Calculated properties

When RbBaBiTeO6 in F-43m is calculated with r2SCAN+rVV10, the energy of formation is -1.9 eV per atom.
We ran r2SCAN+D4 on α-VTeO4 in P21/c and found that its energy of formation is -1.9 eV per atom.
We ran r²SCAN on rhombohedral MgAs2N4 in R-3 and found that its energy of formation is 0.0 eV per atom.
When trigonal Cs2K2Ba5O7 in P-3m1 is calculated with r2SCAN+rVV10, the energy of formation is -2.2 eV per atom.